| compound | case | theory | remark | result |
|---|---|---|---|---|
| subsurface P interstitial at the Si-terminated NbSi2(10-12) surface | 1.0 P/nm², most stable site at depth ≤ 2.15 Å | RPBE on rescaled rev-vdW-DF2 geometries | the same calculation in rev-vdW-DF2 missed its lab check on pure metals; a host atom moved far off its site; metastable, as a structure with a displaced host atom lies over 1 eV lower | E_abs(P) vs. PH3(g) − 3/2 H2(g) (exothermic if < 0) 2.55 eV; relative energy vs. surface P 3.65 eV |
| subsurface interstitial Cl under the Ni-terminated δ-Ni2Si(100) surface | axes b < a < c, 1.9 Cl atoms/nm², most stable site 2.15 to 4.3 Å deep | r2SCAN+rVV10 on rescaled rev-vdW-DF2 geometries | the same calculation in rev-vdW-DF2 missed its lab check on pure metals; the clean slab may be magnetic; a whole plane shifted sideways, so it may depend on the slab's size; metastable, as a structure with a displaced host atom lies over 1 eV lower | Cl absorption energy relative to gas-phase HCl − ½ H2 (negative = exothermic) 6.83 eV |
| subsurface Cl interstitial at the Si-terminated Mo3Si(110) surface | 1.5 Cl atoms/nm², lowest-energy site 2.15–4.3 Å below the surface | BEEF-vdW on rescaled rev-vdW-DF2 geometries | the same calculation in rev-vdW-DF2 missed its lab check on pure metals | Cl absorption energy relative to gas-phase HCl − ½ H2 (negative = exothermic) 7.55 eV; relative energy vs. surface Cl 8.45 eV |
| interstitial P atom beneath the Mo(111) surface | 1.9 P atoms/nm², lowest-energy site 2.15–4.3 Å below the surface | RPBE on rescaled rev-vdW-DF2 geometries | the same calculation in rev-vdW-DF2 missed its lab check on pure metals; run without spin, though it may be magnetic; metastable, as a structure with a displaced host atom lies over 1 eV lower | E_abs(P) vs. PH3(g) − 3/2 H2(g) (exothermic if < 0) 3.29 eV; relative energy vs. surface P 5.42 eV |
| subsurface interstitial B under the Si/Ti-terminated C54-TiSi2(131) surface | axes a < b < c, 1.4 B atoms/nm², most stable site 2.15 to 4.3 Å deep | BEEF-vdW on rescaled rev-vdW-DF2 geometries | the same calculation in rev-vdW-DF2 missed its lab check on pure metals | E_abs(B) vs. BH3(g) − 3/2 H2(g) (exothermic if < 0) -0.35 eV; relative energy vs. surface B 0.29 eV |
| interstitial H atom beneath the Ti(0001) surface | 1.9 H/nm², most stable site at depth ≤ 2.15 Å | r2SCAN+rVV10 on rescaled rev-vdW-DF2 geometries | the same calculation in rev-vdW-DF2 missed its lab check on pure metals; magnetic, but relaxed without spin | E_abs = E(host + H) − E(host) − ½ E(H2, gas) -0.62 eV; relative energy vs. surface H 0.64 eV |
| Al-terminated γ-TiAl(110) with subsurface interstitial Si | indices of the four-atom cell, 1.5 Si atoms/nm², most stable site 2.15 to 5 Å deep | r2SCAN+rVV10 on rescaled rev-vdW-DF2 geometries | the same calculation in rev-vdW-DF2 missed its lab check on pure metals; the slab may have a lower magnetic state; a whole plane shifted sideways, so it may depend on the slab's size; metastable, as a structure with a displaced host atom lies over 1 eV lower | absorption energy (Si taken from solid Si, negative if exothermic) 3.08 eV |
| interstitial N atom beneath the Ru(10-11) surface | 1.5 N/nm², most stable site at depth ≤ 2.15 Å | RPBE on rescaled rev-vdW-DF2 geometries | the same calculation in rev-vdW-DF2 missed its lab check on pure metals | E_abs(N) vs. NH3(g) − 3/2 H2(g) (exothermic if < 0) 2.19 eV; relative energy vs. surface N 2.07 eV |
| sub-surface interstitial S below Co(0001) in its ferromagnetic state | 2.1 S atoms/nm², lowest-energy site 2.15–4.3 Å below the surface | BEEF-vdW on rescaled rev-vdW-DF2 geometries | the same calculation in rev-vdW-DF2 missed its lab check on pure metals; metastable, as a structure with a displaced host atom lies lower | S absorption energy relative to H2S(g) − H2(g) (negative if exothermic) 2.59 eV; relative energy vs. surface S 4.41 eV |
| interstitial O atom beneath the W(100) surface | 1.2 O/nm², most stable site at depth ≤ 2.15 Å | r2SCAN+rVV10 on rescaled rev-vdW-DF2 geometries | the same calculation in rev-vdW-DF2 missed its lab check on pure metals | O absorption energy relative to H2O(g) − H2(g) (negative if exothermic) 2.48 eV; relative energy vs. surface O 4.34 eV |
| interstitial F atom beneath the Nb(110) surface | 1.6 F/nm², most stable site at depth ≤ 2.15 Å | RPBE on rescaled rev-vdW-DF2 geometries | the same calculation in rev-vdW-DF2 missed its lab check on pure metals | F absorption energy relative to gas-phase HF − ½ H2 (negative = exothermic) 2.09 eV; relative energy vs. surface F 3.80 eV |
| interstitial O atom beneath the Ir(100) surface | 1.7 O/nm², most stable site at depth ≤ 2.15 Å | r2SCAN+rVV10 on rescaled rev-vdW-DF2 geometries | the same calculation in rev-vdW-DF2 missed its lab check on pure metals; the real surface reconstructs, unlike this one | O absorption energy relative to H2O(g) − H2(g) (negative if exothermic) 3.69 eV; relative energy vs. surface O 3.27 eV |
| interstitial N atom beneath the Cu(110) surface | 1.8 N atoms/nm², lowest-energy site 2.15–4.3 Å below the surface | BEEF-vdW on rescaled rev-vdW-DF2 geometries | the same calculation in rev-vdW-DF2 missed its lab check on pure metals | E_abs(N) vs. NH3(g) − 3/2 H2(g) (exothermic if < 0) 2.97 eV; relative energy vs. surface N 0.93 eV |